Calculated properties

We ran HSE06 on melt-quenched amorphous As19Se63.2Te17.8 (remark: a learned potential made the glass) and found that its calculated gap without tail states is 1.90 eV.
We ran r2SCAN with HSE06's shift on melt-quenched amorphous Ga0.76Al0.24O1.5 (remark: a learned potential made the glass) and found that its refractive index at 633 nm is 1.848.
When melt-quenched amorphous In2O3-SiO2-Ga2O3-Al2O3 (38.5 mol% In2O3, 8.5 mol% Ga2O3 and 6.9 mol% Al2O3, balance SiO2) is calculated with r2SCAN+rVV10 (remark: a learned potential made the glass), the density is 4.983 g/cm³, the Young's modulus is 95.5 GPa, the mean coordination of the cations is 4.94, the mean bond length is 1.973 Å and the formation energy is -2.32 eV/atom.
We ran r2SCAN+rVV10 on melt-quenched amorphous In2O3-SnO2-SiO2 (36.8 mol% SiO2 and 22.7 mol% In2O3, balance SnO2) (remark: a learned potential made the glass) and found that its density is 5.399 g/cm³, its Young's modulus is 95.8 GPa, its mean coordination of the cations is 5.25, its mean bond length is 2.001 Å and its formation energy is -2.12 eV/atom.
When melt-quenched amorphous TiO2-WO3-Nb2O5 (29 mol% WO3 and 7.5 mol% Nb2O5, balance TiO2) is calculated with r²SCAN (remark: a learned potential made the glass), the static dielectric constant is 20.6.
When melt-quenched amorphous Ta2O5-doped TiO2 (16.3 mol% Ta2O5) is calculated with r2SCAN with HSE06's shift (remark: a learned potential made the glass), the calculated Tauc gap is 4.13 eV and the refractive index at 633 nm is 2.339.
When melt-quenched amorphous Ge31Sb13Se56 is calculated with r2SCAN with HSE06's shift (remark: a learned potential made the glass; this method failed a lab check: Tauc gap, between like materials), the calculated Tauc gap is 1.21 eV.
When melt-quenched amorphous Si0.73Y0.11Al0.1Mg0.06OxNy (N/(N+O) = 0.2) is calculated with r²SCAN (remark: a learned potential made the glass), the static dielectric constant is 7.36.
When amorphous Ge34Sb9Te36S21 is calculated with r²SCAN (remark: a learned potential made the glass), the static dielectric constant is 25.3.
When amorphous Al76Ti24 oxide is calculated with r2SCAN with HSE06's shift (remark: a learned potential made the glass), the calculated Tauc gap is 4.36 eV and the refractive index at 633 nm is 1.876.
When melt-quenched amorphous ZnO-GeO2-SnO2 (30 mol% GeO2 and 29 mol% SnO2, balance ZnO) is calculated with r2SCAN with HSE06's shift (remark: a learned potential made the glass), the refractive index at 633 nm is 1.956.
When melt-quenched amorphous As7Ga27Se66 is calculated with r²SCAN (remark: a learned potential made the glass), the static dielectric constant is 10.1.
When amorphous Co57P25Ta18 is calculated with r²SCAN (remark: a learned potential made the glass), the density is 10.25 g/cm³, the mean coordination is 11.5, the mean bond length is 2.546 Å and the formation energy is -0.297 eV/atom.
When melt-quenched amorphous Al2O3-SiO2-Lu2O3-HfO2 (30.3 mol% SiO2, 18.2 mol% HfO2 and 14.4 mol% Lu2O3, balance Al2O3) is calculated with r²SCAN (remark: a learned potential made the glass), the static dielectric constant is 9.91.
We ran r2SCAN+rVV10 on melt-quenched amorphous La2O3-TiO2-Al2O3 (40.2 mol% La2O3 and 17.3 mol% Al2O3, balance TiO2) (remark: a learned potential made the glass) and found that its density is 5.172 g/cm³, its Young's modulus is 95.2 GPa, its mean coordination of the cations is 6.03, its mean bond length is 2.255 Å and its formation energy is -3.56 eV/atom.
When amorphous Ta52Sc26Hf17Si5 oxide is calculated with r2SCAN with HSE06's shift (remark: a learned potential made the glass), the calculated Tauc gap is 4.84 eV and the refractive index at 633 nm is 2.094.
When melt-quenched amorphous ZrO2-TiO2-La2O3 (37.4 mol% TiO2 and 17 mol% La2O3, balance ZrO2) is calculated with r²SCAN (remark: a learned potential made the glass), the static dielectric constant is 25.3.
When amorphous Ge25Ga18As14Se43 is calculated with r2SCAN with HSE06's shift (remark: a learned potential made the glass; this method failed a lab check: Tauc gap, between like materials), the calculated Tauc gap is 1.02 eV.
We ran r²SCAN on melt-quenched amorphous Al2O3-doped SnO2 (22.7 mol% Al2O3) (remark: a learned potential made the glass) and found that its static dielectric constant is 12.5.
We ran r2SCAN with HSE06's shift on amorphous Hf58Ti25Y17 oxide (remark: a learned potential made the glass) and found that its calculated Tauc gap is 4.51 eV and its refractive index at 633 nm is 2.136.
We ran r2SCAN+rVV10 on melt-quenched amorphous Al2O3/Na2O-doped SiO2 (9.9 mol% Al2O3 and 7 mol% Na2O) (remark: a learned potential made the glass) and found that its density is 2.327 g/cm³, its Young's modulus is 69.3 GPa, its mean coordination of the cations is 4.16, its mean bond length is 1.766 Å and its formation energy is -2.97 eV/atom.
We ran a learned potential on melt-quenched amorphous Ge23S77 and found that its density is 2.254 g/cm³, its number density is 32.80 atoms/nm³ and its mean coordination is 2.47.
When melt-quenched amorphous GeO2-TiO2-Nb2O5-TeO2 (34 mol% TiO2, 19.6 mol% TeO2 and 3.1 mol% Nb2O5, balance GeO2) is calculated with r2SCAN with HSE06's shift (remark: a learned potential made the glass), the calculated Tauc gap is 4.07 eV and the refractive index at 633 nm is 2.016.
We ran r2SCAN+rVV10 on melt-quenched amorphous Hf0.57Al0.43OxNy (N/(N+O) = 0.25) (remark: a learned potential made the glass) and found that its density is 7.370 g/cm³, its Young's modulus is 154 GPa, its mean coordination of the cations is 5.34, its mean bond length is 2.017 Å and its formation energy is -2.97 eV/atom.
When melt-quenched amorphous ZrO2-La2O3-Al2O3-SiO2 (21.5 mol% La2O3, 17.4 mol% Al2O3 and 9.7 mol% SiO2, balance ZrO2) is calculated with r²SCAN (remark: a learned potential made the glass), the static dielectric constant is 20.3.
When melt-quenched amorphous As0.2Sb0.4Te0.4 is calculated with r2SCAN+rVV10 (remark: a learned potential made the glass), the density is 5.831 g/cm³, the Young's modulus is 24.7 GPa, the mean coordination is 2.76, the mean bond length is 2.810 Å and the formation energy is 0.0546 eV/atom.
When amorphous (SiO$_{2}$)$_{0.821}$(ZrO$_{2}$)$_{0.126}$(Y$_{2}$O$_{3}$)$_{0.053}$ is calculated with r²SCAN (remark: a learned potential made the glass), the static dielectric constant is 6.15.
We ran r2SCAN+rVV10 on melt-quenched amorphous Ti0.79Hf0.21O2 (remark: a learned potential made the glass) and found that its density is 5.220 g/cm³, its Young's modulus is 128 GPa, its mean coordination of the cations is 5.90, its mean bond length is 1.984 Å and its formation energy is -3.39 eV/atom.
When melt-quenched amorphous Ge9Sb21Se70 is calculated with r2SCAN with HSE06's shift (remark: a learned potential made the glass), the refractive index at 1550 nm is 2.888.
When amorphous Si64Na23P7Ba6 oxide is calculated with r²SCAN (remark: a learned potential made the glass), the static dielectric constant is 5.70.
When melt-quenched amorphous HfO2-Al2O3-Sc2O3 (24.1 mol% Al2O3 and 21.9 mol% Sc2O3, balance HfO2) is calculated with r2SCAN+rVV10 (remark: a learned potential made the glass), the density is 6.022 g/cm³, the Young's modulus is 137 GPa, the mean coordination of the cations is 5.66, the mean bond length is 2.027 Å and the formation energy is -3.58 eV/atom.
When melt-quenched amorphous SiO2-Y2O3-Al2O3-TiO2 (14.2 mol% TiO2, 10.1 mol% Y2O3 and 8.3 mol% Al2O3, balance SiO2) is calculated with r2SCAN+rVV10 (remark: a learned potential made the glass), the density is 3.032 g/cm³, the Young's modulus is 78.8 GPa, the mean coordination of the cations is 4.53, the mean bond length is 1.840 Å and the formation energy is -3.18 eV/atom.